O diffusion along the Σ11 symmetric tilt grain boundary of fcc Rh with boundary plane (113) and tilt axis [1-10] / DFT (PBEsol) (remark: the same calculation in r2SCAN missed its lab check) / relative stability of substitutional O (energy above the lowest-energy O state there) 0.49 eV / interstitial oxygen energy relative to the most stable oxygen state there 0.00 eV
O diffusion along the Σ9 (114)[1-10] symmetric tilt grain boundary in bcc Mo / RPBE (remark: the same calculation in r2SCAN missed its lab check) / relative stability of substitutional O (energy above the lowest-energy O state there) 0.98 eV / interstitial oxygen energy relative to the most stable oxygen state there 0.00 eV
O diffusion along the coincidence interface of Mo(110) with Ti-terminated TiN(111), domain-matched at 14:13 surface unit cells, 0.8° twist, TiN carrying strains of 0.2% and -2.7% / RPBE (remark: the same calculation in r2SCAN missed its lab check; an idealized interface) / relative stability of substitutional O (energy above the lowest-energy O state there) 1.95 eV / interstitial oxygen energy relative to the most stable oxygen state there 0.00 eV
oxygen diffusion along the (11-22)[1-100] symmetric tilt grain boundary in hexagonal close-packed ruthenium / DFT (PBEsol) (remark: the same calculation in r2SCAN missed its lab check) / relative stability of substitutional O (energy above the lowest-energy O state there) 0.47 eV / interstitial oxygen energy relative to the most stable oxygen state there 0.00 eV